Calculated properties

When Cs2NaIrF6 (space group Fm-3m) (gap: G0W0, wavelength: 589, thickness: 500) is calculated with PBE with spin-orbit coupling, by independent particles and with the shift to G0W0's gap, at long wavelengths, the long-wavelength refractive index (IPA + SOC) is 1.56 and the long-wavelength birefringence in the independent-particle approximation with spin-orbit coupling is 0.000.